First-principles data

At the MS2 level, HfGeN2O (I4mm) (on the lattice of HfZrN2O) shows a N(E) within ~0.2 eV of EF of 0.074 states/eV per atom.